Simulation summary

Fe3Mn in #10 by DFT-LDA -> net magnetic moment 1.7 μB per atom
MnNbTa in #74, magnetic moments reversed on every other (110) plane by DFT (PBEsol) -> net magnetic moment 0.0 μB per atom
Cu3Co in #221, ↑↑↓↓ by BEEF-vdW -> net magnetic moment 0.0 μB per atom
Mn3Sr2Sb2O2 in #139, magnetic moments reversed on every other (100) plane by r2SCAN meta-GGA -> net magnetic moment 0.0 μB per atom